Task: estimate the harmonic transition-state theory on RPBE//rev-vdW-DF2 result for cyclo[CH(SiCl2)CHCHCHCH](ads) → Cp(ads) + SiCl2(ads) on the mixed Ru/Si-terminated (110) surface of CsCl-structured RuSi.
Answer: log10 of the forward rate constant in s⁻¹ (200 °C) 4.1, log10 of the forward rate constant in s⁻¹ (300 °C) 5.7, log10 of the forward rate constant in s⁻¹ (400 °C) 6.8 and log10 of the backward rate constant in s⁻¹ (300 °C, per site at unit coverages) 6.1